Simulation summary

MoW3Se2Te6 [#156] (+1.2% uniaxial strain along [1-100]) was studied in rVV10, where its lowest optical phonon at the zone centre (negative if imaginary) equals 14.61 cm⁻¹. Within r²SCAN, Ga3RuMg2 [#166] (-2% biaxial strain in the (0001) plane) is found to have a lowest optical phonon at the zone centre (negative if imaginary) of 58.37 cm⁻¹. Rh5Ta3 [#65] (-1.6% biaxial strain in the (001) plane) was studied in HSE06, where its lowest optical phonon at the zone centre (negative if imaginary) equals 96.17 cm⁻¹. Within optB88-vdW, BaC2 [#12] is found to have a lowest optical phonon at the zone centre (negative if imaginary) of 43.43 cm⁻¹. Within PET-OMat-S (machine-learned potential), SnGe2SiSe8 [#81] is found to have a lowest optical phonon at the zone centre (negative if imaginary) of 29.17 cm⁻¹, a mean lattice thermal conductivity at 300 K of 1.348 W/(m K), a lattice thermal conductivity across the c axis at 300 K of 1.374 W/(m K), a lattice thermal conductivity along the c axis at 300 K of 1.296 W/(m K) and a mean lattice thermal conductivity at 300 K with a single isotope of each element of 1.365 W/(m K). Within GGA-PBEsol, Ga2Ag3 [#164] is found to have a lowest optical phonon at the zone centre (negative if imaginary) of 57.83 cm⁻¹. Ti2Ta3 [#139] was studied in PET-OMat-S (machine-learned potential) (remark: doubtful: it relaxed to a cell whose proportions differ from the given one's by over 8%), where its lowest optical phonon at the zone centre (negative if imaginary) equals 70.83 cm⁻¹. Within Stillinger-Weber (force field), Hg6SSeTe4 [#156] is found to have a lowest optical phonon at the zone centre (negative if imaginary) of 19.26 cm⁻¹.